cleavage of the Ge–O bond by aqueous HF<sub>2</sub>⁻ in the Ge(OGeH<sub>3</sub>)(OH)<sub>2</sub>-OGeH<sub>3</sub> cluster model of GeO<sub>2</sub>, associative pathway, 3 additional explicit waters, etchant concentration 1 mol/L by ωB97M-V/SMD//B3LYP-D4 (remark: this method missed its lab check) -> electronic energy of the reactant complex relative to the isolated reactants -48.6 kJ mol⁻¹, electronic energy of the first transition state (Ge-F bond formation) relative to the separated reactants -41.7 kJ mol⁻¹, electronic energy of formation of the first intermediate (adduct) from the isolated reactants -62.2 kJ mol⁻¹, ΔE<sub>elec</sub> of the H-transfer transition state TS2 vs. separated reactants -48.7 kJ mol⁻¹, ΔE<sub>elec</sub> of INT2 (adduct) vs. separated reactants -67.9 kJ mol⁻¹, electronic energy of the third saddle point (Ge-O breaking) relative to the separated-reactant limit -46.6 kJ mol⁻¹
W2C in P-31m, Ta migration by the vacancy mechanism, on W's site, paired with a vacancy of W by RPBE on r2SCAN geometries (remark: not checked against measurements; activation energies built on it missed their lab check) -> diffusion barrier along [001] 3.07 eV, upper bound on the migration barrier for three-dimensional diffusion 3.14 eV, E<sub>saddle</sub>,max (solute hops) − E<sub>min</sub> (solute–vacancy pair) 2.59 eV
bilayer of H-MoSTe (Te-Mo-S from the bottom) on H-MoSTe (S-Mo-Te from the bottom) midway between AbA BaB and AbA CbC stacking, stacking written from the bottom layer up, anion sites capitalized by HSE06-D3(BJ) on r2SCAN+rVV10 geometries (remark: not checked against measurements; sensitive to the layer spacing, which this method didn't relax) -> relative stacking energy (AbA BaB set to zero) 70.80 meV per unit cell
the gas-phase dissociative ionization e⁻ + Mg(OH)(Me-amd) → Mg(Me-amd) + OH⁺ + 2 e⁻, Me-amd: N,N'-dimethylacetamidinato by ωB97M-V//ωB97X-D3(BJ) (remark: not checked against measurements) -> thermodynamic threshold energy at 0 K 17.94 eV
monoclinic ZrO<sub>2</sub>, silver substitutional on zirconium, net charge +1 e by DFT (r2SCAN) (remark: such values missed their lab check, which had only other elements; metastable, as the same atoms form a lower defect; the ground state's spin is unsure) -> defect-induced change in the 3d binding energy of one zirconium atom 3.2 Å from the center of the defect (initial-state model, relative to the perfect crystal) 0.20 eV, Zr 3d binding energy shift from the defect-free crystal in the initial-state approximation, for one atom 3.4 Å from the defect centre (lower value of 2 site types at this distance) 0.20 eV, initial-state Zr 3d core-level shift (CLS, binding-energy scale) from pristine bulk for one atom in the shell 3.4 Å from the defect center, higher in value of the shell's 2 site classes 0.27 eV, defect-induced change in the 3d binding energy of one zirconium atom 3.5 Å from the center of the defect (initial-state model, relative to the perfect crystal) 0.14 eV, defect-induced change in the 3d binding energy of one zirconium atom 3.6 Å from the center of the defect (initial-state model, relative to the perfect crystal) 0.08 eV, defect-induced change in the 3d binding energy of one zirconium atom 3.7 Å from the center of the defect (initial-state model, relative to the perfect crystal) -0.04 eV
In3AlAs4 in P-43m, interstitial Pt, an ordered alloy by DD-RSH-CAM (remark: a lower state may be missing; this method missed its lab check on levels) -> photoluminescence linewidth at 300 K for recombination of a conduction-band electron with the defect in charge state +1 0.29 eV
Si-terminated bare CoSi<sub>2</sub>(111) surface (outermost trilayer Si-Co-Si), surface Co atom (bonded to 7 Si, and to Hf of the adsorbate; 0.5 Å below the adsorbate-free surface's top heavy atom) beside intact adsorbed HfI4, adsorption density 0.91 nm⁻² by r2SCAN+rVV10 (remark: at best metastable, as a reacted form is lower) -> d<sub>min</sub>(Co–Si) 2.21 Å, length of the longest cobalt–silicon bond 2.44 Å, cobalt–hafnium bond distance to the adsorbate 2.54 Å
a-Ga-Zn-O (cation ratio Ga:Zn = 1:2), O vacancy holding one H (charge 0; as H on metal; the missing O was bonded to 2 Ga and 1 Zn; nearest metals Zn at 1.6 Å, Ga at 2.0 Å, Ga at 2.6 Å, Ga at 3.2 Å and Zn at 3.2 Å) by LAK on r2SCAN geometries (remark: not checked against measurements; a learned potential made the glass; it may ionize in a larger cell; this form is never the stable one in HSE06) -> In, Ga and H hyperfine-induced ESR width (SD of the full spectrum about its centre) 72.4 mT, root-mean-square width of the entire electron spin resonance spectrum arising from indium, gallium and hydrogen hyperfine interactions (neglecting the nucleus that broadens it most) 4.8 mT, spin PR (fraction of the ~160-atom supercell) 0.050
amorphous InGaZnO4 (cooled at 270 K/ps), O atom (bonded to 1 In, 1 Ga and 1 Zn; 2.74 Å from the defect) at two interstitial H from a split H2 (charge 0; as one H on metal and a hydroxyl; the metals nearest to either H are Zn at 1.7 Å, In at 2.1 Å, Zn at 2.5 Å, Zn at 2.5 Å and In at 2.7 Å) by DFT (r2SCAN) (remark: such values missed their lab check; a learned potential made the glass) -> NQCC C_Q for ¹⁷O 5.80 MHz, electric-field-gradient (EFG) asymmetry η 0.26
O vacancy near the interface of HfO<sub>2</sub>/SiO<sub>2</sub> on Si(110), 1.5 Å into the amorphous HfO2 from interface 2, the first interface of SiO2 with HfO2, total charge +1, reaction: H in the O vacancy → the vacancy + H on a nearby anion by r2SCAN + transition-state theory with a kT/h prefactor (remark: one path at one site in one model; not checked against measurements) -> decadic logarithm of the forward rate constant in 1/s, corrected for zero-point energy, at 125 °C -17.4, decadic logarithm of the forward rate constant in 1/s, corrected for zero-point energy, at 400 °C -4.8
CH<sub>3</sub> adsorbed on Co/Si-terminated CoSi(100) precovered with 1.9 (EtCp) per nm², supercell area of 1.56 nm² by rev-vdW-DF2 -> closest C(ads)–Si(surf) contact 1.94 Å, closest C(ads)–Co(surf) contact 2.33 Å, closest H(ads)–Co(surf) contact 1.82 Å, maximum C–H bond distance in the adsorbate 1.16 Å
normal Ge-O bond close to the Ge(001)/GeO<sub>2</sub> interface, 1.4 Å into the amorphous GeO2 from interface 1, total charge 0, reaction: among the atoms of Ge-O + H2O, a step that breaks Ge-O and O-H and forms Ge-O and O-H by DFT (r2SCAN) (remark: one path at one site in one model; a more direct path may be much lower; more than one step, with one saddle converged; not checked against measurements) -> forward barrier height 0.67 eV, E<sub>TS</sub> − E<sub>FS</sub> 0.41 eV